CH2C(C)O(ads) → CHC(C)O(ads) + H(ads) on RuAl(110) with mixed Al/Ru termination / rev-vdW-DF2 / TS C···H distance (bond cleavage): 1.66 Å / absolute value of the transition-state imaginary frequency, frozen slab: 839 cm-1 / net charge on the adsorbate at the saddle point (Bader partitioning): -1.96 e / zero-point vibrational energy correction to the forward reaction barrier: -0.22 eV
Pca2_1 Hf0.5Zr0.5O2 (100) slab in vacuum (6 cation layers), polar axis c, Hf and Zr in alternating planes, 1×2 cell, bare, doped with 2 Nd for Hf and 1 O vacancy per 51 Å² cell, dopants in the outermost cation layer at the face with the lower vacuum level before doping / PBEsol on r2SCAN+rVV10 geometries (remark: the same calculation in r2SCAN+rVV10 missed its lab check; the doped film is only metastable; the doped film is only metastable with the dopants in the middle) / E_seg (vs. film center, < 0 favorable): -0.828 eV per Nd
zinc-blende gallium monophosphide [No. 216], Co interstitial defect (Co(i)), lowest-energy structure on the migration pathway / DFT (r2SCAN) (remark: a rival form or path lies close; not checked against measurements) / relaxation volume in charge state +1 with the Fermi level at the valence band maximum: 6.3 Å³ / Ω_rel for q = +1 with E_F at the conduction-band minimum: 3.2 Å³
monoclinic HfO2 [P21/c], C on O's site next to La on Hf's site, on the O site with 3 Hf neighbours at a mean 2.08 Å, net spin 1 μB at charge +2 and 2 μB at charge +1, in a metastable form at charge +1 / DD-r2SCAN (remark: it has rearranged away from the named sites; one charge is never the lowest (negative U); such barriers missed their lab check, and real ones can be far lower) / activation barrier for capture of an electron at charge +2, Marcus model: 0.25 eV
bare Ir(111), ordered monolayer of the thiol C6HF5S (R-SH → RS* + ½ H2, R = pentafluorophenyl), 2.62 molecules per nm², 1 per cell / r2SCAN+rVV10 on rev-vdW-DF2 geometries (remark: this kind of calculation missed its lab check; such changes were mostly too negative; a ring has leant over, and binds through its carbons) / work function difference (coated minus uncoated): -0.28 eV
C at the Σ11 (113)[1-10] symmetric tilt grain boundary in fcc Au, one solute atom per 0.71 nm² / RPBE (remark: only its sign in r2SCAN was checked against measurements) / Rice-Wang change in work of separation per solute atom, solute at its most stable site on either fracture surface (negative if embrittling): -0.64 eV
SiO2(101) (α-cristobalite, 4.9 single silanols/nm²), reaction Y-O-H* + Zr(NMe2)4 → Y-O-Zr(NMe2)3* + HNMe2 (next cycle's ligand exchange; following O-H* + YCp3 → O-Y(C5H5)2* + CpH and then O-Y(C5H5)2* + H2O → O-Y(C5H5)(OH)* + CpH and then O-Y(C5H5)(OH)* + H2O → O-Y(OH)2* + CpH; the grafted Y is bonded to three O and one OH of the surface), slab area 1.63 nm² per cell / transition-state theory on RPBE//r2SCAN+rVV10 (remark: r2SCAN+rVV10 missed its lab check on barriers; a barrierless path may exist; a lower path may exist; a surface group had already gained or lost an atom, unlike in the equation; the starting fragment isn't quite the equation's) / base-10 log of the elementary-step rate constant, in s⁻¹, from the adsorbed initial state at 100 °C: 7.9 / base-10 log of the elementary-step rate constant, in s⁻¹, from the adsorbed initial state at 200 °C: 9.0 / base-10 log of the elementary-step rate constant, in s⁻¹, from the adsorbed initial state at 300 °C: 9.7 / base-10 log of the elementary-step rate constant, in s⁻¹, from the adsorbed initial state at 400 °C: 10.1
heavily doped InAs (F-43m) with 1.56% substitution of In by Hg ([Hg] = 2.8×10²⁰ cm⁻³), ordered doping with neutral centers, lattice parameters constrained to undoped r2SCAN+rVV10 values, excluding spin-orbit coupling / DFT (r2SCAN) (remark: not checked against measurements) / no. of itinerant holes per dopant atom: 1
monoclinic WO3 (tungstia) [No. 14], substitutional Bi on the W site (Bi(W)), Δμ_i = 0 for all elements, relative to the elemental phases / r2SCAN with HSE06 band edges (remark: not checked against measurements) / formation energy for E_F in the middle of the band gap: 7.97 eV / defect charge state q (E_F at midgap): -1 e
Al-vacancy defect near the interface of pseudomorphically strained Al0.5Ga0.5N on GaN(0001), 1.6 Å deep on the Al0.5Ga0.5N side of interface 1 with Ga-polar (0001) GaN, 4 N neighbours / hybrid DFT (HSE06) (remark: one site in one model; the defect moves or rebonds away from this site; this method missed its lab check) / one third of the trace of the 14N hyperfine tensor A, atom with the most spin, charge state +2: 53.9 MHz
monoclinic Al7BN8 [No. 8], substitutional Fe on the Al site (Fe(Al)), chemically ordered alloy, 4b site, 4 N neighbors, mean bond length 1.90 Å / DFT (r2SCAN) / number of unpaired spins in charge state +3: 2 / number of unpaired spins in charge state +1: 4 / number of unpaired spins in charge state 0: 5 / number of unpaired spins in charge state -1: 4 / number of unpaired spins in charge state -2: 3 / Fe site-projected magnetic moment inside the PAW augmentation sphere, defect charge +3: 1.61 μB
diamond cubic Si [Fd-3m], S on Si's site next to Zn on Si's site, charge +1, spin 1/2, about Cs symmetry, nucleus: Si with 3 Si at 2.32 to 2.36 Å and 1 Zn at 2.41 Å, with the most spin, mean of 2 alike / DD-PBE0 on HSE06 geometries (remark: probably depends on the cell's size) / N↑ − N↓ in the atom's Voronoi cell: 0.121 electrons
GaF3(01-12) with one added GaF3 unit, reaction Ga* + 3 F* + 2 PMe3(g) → GaF3(PMe3)2(g) at the added Ga atom (originally bonded to 6 F), 2.01 nm² cell / r2SCAN+rVV10 (remark: not checked against measurements) / net reaction energy per atom removed: 0.36 eV
pristine Ru(0001) slab, band of the rock of CH3 bonded to C (the 3rd highest in wavenumber of 4 such; 2 modes per cell) at the reacting site after the step ZnEt2 → ZnEt* + Et*, supercell cross-section 1.0 nm² / r2SCAN+rVV10 (remark: not checked against measurements; the product may have lower forms) / IR intensity per cell with the field normal to the surface: 0.1 km/mol
amorphous oxide with a metal composition of In:Ga:Zn = 10:1:1, In atom (bonded to 5 O; to 6 O without the defect; 2.52 Å from the defect) at an O vacancy (charge +2; the missing O was bonded to 4 In; nearest metals In at 2.1 Å, In at 2.2 Å, In at 2.5 Å, In at 2.6 Å and Zn at 3.4 Å) / LAK on r2SCAN geometries (remark: such values missed their lab check, which had only other elements; a learned potential made the glass; the sign means little, as η is near 1) / ¹¹⁵In nuclear quadrupole coupling constant (C_Q): -122 MHz
gaseous Hf(OMe)4(NMe3), name: tetramethoxo(trimethylamine)hafnium / binary-encounter-Bethe (BEB) theory on G0W0 levels//ωB97X-D3(BJ) (remark: not checked against measurements) / total ionisation cross section σ_ion for 10 eV electrons: 0.134 Å² / total ionisation cross section σ_ion for 12 eV electrons: 1.69 Å² / total ionisation cross section σ_ion for 15 eV electrons: 4.76 Å² / total ionisation cross section σ_ion for 20 eV electrons: 12.6 Å² / total ionisation cross section σ_ion for 30 eV electrons: 24.1 Å² / total ionisation cross section σ_ion for 50 eV electrons: 34.0 Å²
the gas-phase ligand exchange Ru(EtCp)(dmpd) + AlCl3 → Ru(EtCp)Cl + Al(dmpd)Cl2, dmpd: 2,4-dimethylpentadienyl / transition-state theory with Eckart tunneling on PBE0-D3(BJ)//ωB97X-D3(BJ) (remark: not checked against measurements; in ωB97M-V at 300 °C it's limited by the products' separation, so only an upper bound; overstated, as the saddle lies below the reactants; the pair may be trapped as a complex) / log10 of the high-pressure-limit rate constant (cm³ molecule⁻¹ s⁻¹) at 100 °C: -29.6 / log10 of the high-pressure-limit rate constant (cm³ molecule⁻¹ s⁻¹) at 200 °C: -24.9 / log10 of the high-pressure-limit rate constant (cm³ molecule⁻¹ s⁻¹) at 300 °C: -21.9 / log10 of the high-pressure-limit rate constant (cm³ molecule⁻¹ s⁻¹) at 400 °C: -19.8
amorphous In-Ga-Zn oxide (In:Ga:Zn = 4:1:1), O atom (of a hydroxyl; neighbours In at 2.16 Å (which has 6 O), In at 2.23 Å (5 O), In at 2.51 Å (6 O); H at 0.988 Å; 0.99 Å from the defect) at interstitial H (charge +1; as a hydroxyl; nearest metals Ga at 2.6 Å, In at 2.6 Å, In at 2.8 Å, In at 3.0 Å and In at 3.3 Å) / r2SCAN with half a core hole (remark: such values missed their lab check; a learned potential made the glass; the structure isn't a minimum in HSE06; includes a lasting rearrangement of the glass) / O K-edge XANES onset shift (same atom, with defect minus without): 1.04 eV / ΔE_centroid (O K-edge XAS, relative to the same atom without the defect): 1.29 eV
amorphous GeO2, reaction Ge-O + CH3OH → Ge-OCH3 + H-O of one molecule with one Ge-O bond, at one 1.77 Å bond picked for a low product, with the attacked Ge bonded to 4 O, and the leaving O to 2 Ge at an angle of 111° to the bond / rev-vdW-DF2 on r2SCAN+rVV10 geometries (remark: the same calculation in r2SCAN+rVV10 missed its lab check on reaction energies; a learned potential made the glass; other bonds change too; the attacked bond doesn't fully break) / overall reaction energy from the free gas molecule and guest-free glass to the product (negative if downhill): -0.82 eV
cubic ordered In0.75Al0.25As [No. 215], substitutional Au on the Al site (Au(Al)), chemically ordered alloy, growth conditions giving the lowest formation energy, Δμ(Au) = 0 eV, Δμ(Al) = -1.19 eV with respect to elemental Au and Al / r2SCAN+rVV10 with HSE06 band edges (remark: the defect may not keep this charge in a larger cell; not checked against measurements) / E_form at the VBM (q = +3): 2.29 eV / E_form at the VBM (q = +2): 1.66 eV
W(001)/orthorhombic Hf0.5Zr0.5O2/W(001) stack with 6.0 extra O atoms per nm², W atom (bonded to 1 H at 1.86 Å and 10 W at 2.69 to 3.28 Å; bonded to the added H; 3.1 Å into the electrode from the electrode's outer plane that the polarization points towards) at interstitial H (3.1 Å into the electrode from the electrode's outer plane that the polarization points away from) in a stack / PBEsol ΔSCF on r2SCAN geometries (remark: atoms' shifts narrowly missed their lab check; one small model of the interface; the stack has a lower, rebuilt form) / defect-induced shift in the W 4f binding energy of the same atom: 0.10 eV / ΔE_B^initial(W 4f) vs. the same atom without the defect: 0.11 eV / final-state term of ΔE_B(W 4f) relative to the same atom in the defect-free model: -0.01 eV
orthorhombic TiSi (titanium monosilicide) [No. 62], I(i) migration, stable configuration: substitutional I on the Si sublattice plus the ejected Si atom / DFT (r2SCAN) (remark: not checked against measurements; the lowest interstitial has a host atom off its site, which may take a high barrier to reach; in the undisturbed crystal it would dissolve less, bind to vacancies much more strongly and perhaps move faster; the small cell strains the interstitial, raising its energy; the small cell strains the saddle, raising its energy) / diffusion barrier along [100] without ZPE correction: 2.09 eV / zero-point-corrected activation energy for migration in the [100] direction: 2.08 eV
a-InGaZnO4 (cooling rate 3 K/ps), In atom (neighbours O at 2.06, 2.08, 2.12, 2.16 and 2.24 Å; nearest metal Ga at 3.13 Å; 4.81 Å from the defect) at an O vacancy holding one H (charge 0; as H on metal; the missing O was bonded to 1 In, 1 Ga and 2 Zn; nearest metals Ga at 2.0 Å, In at 2.1 Å, Zn at 2.1 Å, Ga at 2.9 Å and Zn at 3.3 Å) / HSE06 on r2SCAN geometries (remark: a learned potential made the glass; this form is never the stable one in HSE06) / s-like net spin within the atom's PAW radius: 0.001 electrons / p-electron spin moment of the atom within its PAW sphere: 0.001 electrons / d contribution to the atomic spin moment inside the PAW sphere: 0.000 electrons
OsSi [Pm-3m], free-standing 1.87 nm thick (110) film, 9 atomic layers, 300 K, current along [1-10] / RPBE on rescaled r2SCAN geometries (remark: not checked against measurements) / ballistic conductance per unit width G/W: 11.8 G₀/nm / conductance per unit cross-section in the ballistic limit: 0.484 ×10¹⁵ S/m² / per-area ballistic conductance ratio (G/A)/(G/A)_bulk: 1.01 / conductivity relative to bulk at the same constant relaxation time: 0.588